Calculated properties

## MnRh3IrGa3 [Fd-3m]
r²SCAN results
formation energy from the elements: -0.68 eV atom⁻¹

## KSr2SmS4 [Cmmm]
r²SCAN results
formation energy from the elements: -2.31 eV atom⁻¹

## La₃Bi₅Sc₇IrO₂₄ [#1]
r²SCAN results
formation energy from the elements: -2.82 eV atom⁻¹

## LaZr₃N₅ [#12]
r²SCAN results
formation energy from the elements: -1.81 eV atom⁻¹

## NdCo₄B [#191]
r²SCAN results
formation energy from the elements: -0.13 eV atom⁻¹

## BiW2S4Cl2F [P1]
r²SCAN results
formation energy from the elements: -1.15 eV atom⁻¹

## KBeB₃O₆ [#20]
r²SCAN results
formation energy from the elements: -2.57 eV atom⁻¹

## Zn₂SnSiP₄ [#82]
r2SCAN+rVV10 results
formation energy from the elements: -0.32 eV atom⁻¹

## Li₂In₅As₃Te₄ [#119]
r2SCAN+rVV10 results
formation energy from the elements: -0.57 eV atom⁻¹

## TaNi₂Pd [#11]
r²SCAN results
formation energy from the elements: -0.32 eV atom⁻¹

## YRhZrRuTe2 [R3m]
PBEsol results
formation energy from the elements: -0.91 eV atom⁻¹

## Hf₂Zr₂WC₅ [#194]
r²SCAN results
formation energy from the elements: -0.84 eV atom⁻¹

## AlF₄ [#141]
r²SCAN results
formation energy from the elements: -3.11 eV atom⁻¹

## Zn4P2BrCl [I-42m]
r²SCAN results
formation energy from the elements: -0.61 eV atom⁻¹

## MgZnGa₄Te₈ [#81]
r²SCAN results
formation energy from the elements: -0.53 eV atom⁻¹

## IrCu [#164], no spin
r²SCAN results
formation energy from the elements: 0.04 eV atom⁻¹

## Bi₂O₃ [#12], no spin
r²SCAN results
formation energy from the elements: -1.25 eV atom⁻¹
expt.: Bi2O3 (P21/c): formation enthalpy -1.196 eV/atom (298 K)

## Ti₂Ir₂Au₂Al [#71]
r²SCAN results
formation energy from the elements: -0.72 eV atom⁻¹

## Co₂NiPt₃ [#11]
r²SCAN results
formation energy from the elements: -0.14 eV atom⁻¹

## La2CoO4 [I4/mmm]
r²SCAN results
formation energy from the elements: -2.94 eV atom⁻¹

## LuTiO₃ [#148]
r²SCAN results
formation energy from the elements: -3.42 eV atom⁻¹

## Hf₄Ir₇Ge₆ [#229]
r²SCAN results
formation energy from the elements: -0.80 eV atom⁻¹

## HgIn₂SnP₄ [#82]
PBEsol results
formation energy from the elements: -0.09 eV atom⁻¹

## FeSi14H12 [P3]
r²SCAN results
formation energy from the elements: 0.12 eV atom⁻¹

## La₃In₂Ga₃O₁₂ [#230]
r²SCAN results
formation energy from the elements: -2.71 eV atom⁻¹

## AgBi₂Te₄ [#164]
r2SCAN+rVV10 results
formation energy from the elements: -0.17 eV atom⁻¹

## NiCo₄Te₄ [#2]
r²SCAN results
formation energy from the elements: 0.02 eV atom⁻¹

## Ta5Fe8Al3Sb2 [R3m], no spin
r²SCAN results
formation energy from the elements: -0.21 eV atom⁻¹

## Mo₃Te₄ [#148]
r²SCAN results
formation energy from the elements: -0.30 eV atom⁻¹

## NaLiO [P4/nmm]
r²SCAN results
formation energy from the elements: -1.59 eV atom⁻¹

## CeMoO4Cl [C2/m]
r²SCAN results
formation energy from the elements: -2.72 eV atom⁻¹

## BeCN2 [Pna21]
HSE06 results
formation energy from the elements: -0.44 eV atom⁻¹